DFT results

Al(CH3CH(CH2)CH3)3 adsorbed on Al/Ru-terminated RuAl(110) by rev-vdW-DF2 -> longest C-C bond length within the adsorbate 1.55 Å, longest C-H bond length within the adsorbate 1.15 Å
SiI2OC(CH3)(CHC(CH3)(O))* on mixed Co/Si-terminated CoSi2(110) by rev-vdW-DF2 -> longest C-C bond length within the adsorbate 1.53 Å, longest C-O bond length within the adsorbate 1.43 Å, O-Si bond length within the adsorbate 1.65 Å, longest Si-I bond length within the adsorbate 2.83 Å